* GaAlN₂ in P3m1, trigonal, constrained to the InAlN₂ lattice: DFT-PBEsol electron effective mass m* 0.16 mₑ
* ScSr2NbO6 in P4/mmm: DFT-PBEsol (remark: doubtful) electron effective mass m* 0.42 mₑ
* karrooite (MgTi2O5) in Cmcm, -2% biaxial strain in the (100) plane: DFT-PBE (remark: doubtful) electron effective mass m* 1.75 mₑ
* 3R-WS₂, +2% strain applied along the [0001] axis: GFN1-xTB (tight binding) (remark: doubtful) electron effective mass m* 0.61 mₑ
* TiSiO₄ in Cmmm, orthorhombic: PBEsol+U electron effective mass m* 0.89 mₑ
* Sr₂TiPbO₆ in P4/mmm, tetragonal: DFT-r2SCAN electron effective mass m* 0.20 mₑ
* Zr3GeO8 in Amm2: DFT-PBEsol electron effective mass m* 0.75 mₑ
* Mo2SeTe3 in P3m1, +1.5% biaxial strain in the (0001) plane, other dimensions held: DFT-PBE (remark: doubtful) electron effective mass m* 0.54 mₑ
* MgZn₃O₄ in Pmm2, orthorhombic, +1.5% biaxial (001) strain at constant perpendicular cell length: DFT-PBE electron effective mass m* 0.19 mₑ
* Sn₂PbSiO₈ in C2, monoclinic: DFT-PBE electron effective mass m* 0.30 mₑ
* SnZrO3 in Pm-3m: DFT (LDA) electron effective mass m* 0.24 mₑ
* gamma-TaNO: DFT-PBEsol electron effective mass m* 1.12 mₑ
* GaAlO₃ in R3c, rhombohedral: mBJ electron effective mass m* 0.39 mₑ
* 2H-WSe₂, -1% biaxial strain parallel to (0001): GLLB-SC electron effective mass m* 0.43 mₑ
* Cr₂OSCl₂ in Pmm2, orthorhombic: r2SCAN+rVV10 (remark: doubtful) electron effective mass m* 1.30 mₑ
* type-VIII clathrate Si: SCC-DFTB (tight binding) (remark: doubtful) electron effective mass m* 0.64 mₑ [experiment: Si (phase not stated): electron mass 0.19 m_e (lowest value of the anisotropic mass)]
* WTe₂, nanosheet, uniaxial Δa/a0 = -1.5%, with a the shortest lattice vector: SCAN electron effective mass m* 0.29 mₑ
* HfSnTe₂Se₂ in C2, monoclinic: GLLB-SC electron effective mass m* 0.52 mₑ
* Cu₃TeS₃Cl in R3m, rhombohedral, -2.4% biaxial (101̄0) strain at constant perpendicular cell length: PBE+D3(BJ) electron effective mass m* 0.61 mₑ
* CdZnSSe in Pmm2, orthorhombic, under 0.5 GPa: DFT-PBEsol electron effective mass m* 0.10 mₑ
* CaF₂ in Fm3̄m, cubic, -0.5% biaxial strain parallel to (111): DFT-PBE electron effective mass m* 0.56 mₑ
* SnPt2S2Te3Se, sheet: DFT-PBEsol electron effective mass m* 0.87 mₑ
* Ge₅HfN₈ in I4̄, tetragonal: DFT-r2SCAN electron effective mass m* 0.25 mₑ
* Al2PAs in R3m: DFT-r2SCAN electron effective mass m* 0.32 mₑ